Computed values

hexagonal TaSi2 (space group P6222), unsupported Ø 0.97 nm nanowire with [10-10] axial orientation, made, Ta14Si28 per period, 42 atoms in total; DFT-r2SCAN (remark: partly reconstructed from the ideal cut); mean change in bond length on relaxing from the ideal cut -0.6 %; largest distance between nuclei across the wire 8.5 Å
trigonal Ni2Al3 (space group P-3m1), unsupported Ø 1.06 nm nanowire with [0001] axial orientation, made, Al19Ni13 per period, 32 atoms in total; DFT-r2SCAN; mean change in bond length on relaxing from the ideal cut -1.1 %; largest distance between nuclei across the wire 9.0 Å